Formula & Space group & System & Method & Remark & Result \\
\hline
SmSbTe & P4/nmm & +2.25% shear strain between [110] and [001] & HSE06 & - & calculated band gap 0.0 eV \\
La2CdSn & Amm2, orthorhombic & - & PBE & - & energy of formation -0.5 eV/atom \\
Ge3HfO8 & C2/m, monoclinic & - & LDA+U & - & hole mass (harmonic mean over directions) 1.470 m_e \\
SnGeSi2O8 & P2/m & +1% uniaxial strain along [010] & PBE & - & longest distance from Sn to its first shell of neighbours 2.102 Å; mean transverse strain -0.319 % \\
InGa2P2As & P3m1 & at 6 GPa & PBEsol & - & volume 21 Å³/atom \\
Lu2ZnS4 & Fd-3m, cubic & - & LAK & doubtful: it includes the strain energy of another functional's geometry & energy of formation -2.0 eV/atom \\
CoNiGeSi & Pmc21 & +1.5% uniaxial strain along [100] & LDA & - & density of states within about 0.2 eV of the Fermi level 0.352 states/eV per atom \\
brizziite (sodium antimonate) & - & - & PBE & - & energy of formation -1.6 eV/atom \\
2H-vanadium disulfide & - & at the lattice parameters of TaS2 & PBE+D3(BJ) & - & resistivity times mean free path, ρλ (mean over directions) 40.81 10⁻¹⁶ Ω m²; resistivity times mean free path, ρλ (in the basal plane) 37.88 10⁻¹⁶ Ω m²; resistivity times mean free path, ρλ (along c) 48.25 10⁻¹⁶ Ω m² \\
TaSbO5 & I4mm, tetragonal & under 12 GPa & PBE & - & volume 17 Å³/atom \\
ordered In0.5Al1.5O3 & Pm, monoclinic & - & mBJ & - & mean electron mass 0.72 m_e \\
H4Pb2CuO4Cl2 & P4mm & +2% biaxial strain in the (001) plane, other dimensions held & PBEsol & - & mean distance to the nearest neighbour 1.512 Å; shortest distance from Cl to its first shell of neighbours 2.281 Å; longest distance from Cl to its first shell of neighbours 2.541 Å \\
MoNbN2 & P-6m2, hexagonal & - & PBEsol & - & density of states within about 0.2 eV of the Fermi level 0.441 states/eV per atom; mean Fermi velocity 4.043 10⁵ m/s \\
WRe3O12 & Pmm2, orthorhombic & - & rVV10 & - & longest distance from W to its first shell of neighbours 1.980 Å \\
Pb4SnS3Te2 & I4mm, tetragonal & - & PBE & - & energy of formation -0.4 eV/atom \\
CdI2-type MgI2 & P-3m1 & +0.8% biaxial strain in the (0001) plane & r2SCAN+rVV10 & - & energy relative to the unstrained cell 0.804 meV/atom; mean in-plane stress, positive in tension 0.484 GPa \\